Calculated properties

Crystal; Symmetry; Case; Functional; Remark; Result; measured
La₃Si₂N₃O₄; I-4m2; neutral N self-interstitial (Nᵢ), periodic cell with 60 atoms; B3LYP; -; "computed largest eigenvalue gap in the neighborhood of the Fermi level 2.319 eV; computed highest occupied to lowest unoccupied eigenvalue gap 2.319 eV; M_tot per cell 1 μB; maximum spin magnetic moment on a single atom 0.226 μB"; -
Ba₂AuInO₄; P4/mmm; -; r²SCAN; -; "computed largest eigenvalue gap in the neighborhood of the Fermi level 2.059 eV; computed highest occupied to lowest unoccupied eigenvalue gap 2.059 eV"; -
YScIn₂N₄; C2/m; -; DD-RSH-CAM; -; "computed largest eigenvalue gap in the neighborhood of the Fermi level 2.378 eV; computed highest occupied to lowest unoccupied eigenvalue gap 2.378 eV"; -
ordered AgIn₀.₅Al₀.₅Te₂; I-4; Cd atom occupying an Ag lattice site (Cd_Ag) (site 1 of 2), site fraction 1/10; HSE; -; "computed largest eigenvalue gap in the neighborhood of the Fermi level 1.324 eV; computed highest occupied to lowest unoccupied eigenvalue gap 0.000 eV"; -
half-Heusler HfRhAs; F-43m; -; HSE; -; "computed largest eigenvalue gap in the neighborhood of the Fermi level 1.031 eV; computed highest occupied to lowest unoccupied eigenvalue gap 1.031 eV"; -
Al₆BAs₇; R3m; Ga atom occupying an Al lattice site (Ga_Al) (site 2 of 6), site fraction 1/24; RS-DDH; -; "computed largest eigenvalue gap in the neighborhood of the Fermi level 0.999 eV; computed highest occupied to lowest unoccupied eigenvalue gap 0.999 eV"; -
ordered Hg₀.₈Zn₀.₂Se₀.₂Te₀.₈; I-4; Ga atom occupying a Hg lattice site (Ga_Hg), site fraction 1/12; HSE; -; "computed largest eigenvalue gap in the neighborhood of the Fermi level 0.225 eV; computed highest occupied to lowest unoccupied eigenvalue gap 0.000 eV"; -
w-aluminum nitride; -; vanadium atom occupying an Al lattice site, site fraction 1/36; evGW0@r2SCAN; doubtful; computed largest eigenvalue gap in the neighborhood of the Fermi level 3.117 eV; undoped AlN (2H, P63mc): band gap = 6.2 eV (300 K)
BaSr3O4; Pm-3m; As substituting for O (next to 6 Sr), 1 in 16; HSE; -; "computed largest eigenvalue gap in the neighborhood of the Fermi level 2.899 eV; computed highest occupied to lowest unoccupied eigenvalue gap 0.000 eV; M_tot per cell 1 μB"; -
tribarium silicate (Ba₃SiO₅); I4/mcm; Co atom occupying a Si lattice site (Co_Si), site fraction 1/4; PBE0; doubtful; computed largest eigenvalue gap in the neighborhood of the Fermi level 2.992 eV; -
SrY2Te4; P2/m; neutral Y vacancy (site 1 of 2), 28-atom cell; r²SCAN; -; "computed largest eigenvalue gap in the neighborhood of the Fermi level 0.403 eV; computed highest occupied to lowest unoccupied eigenvalue gap 0.000 eV"; -
tetragonal zircon bismuth vanadate; -; P atom occupying a Bi lattice site (P_Bi), site fraction 1/6; HSE; -; "computed largest eigenvalue gap in the neighborhood of the Fermi level 2.973 eV; computed highest occupied to lowest unoccupied eigenvalue gap 2.973 eV"; -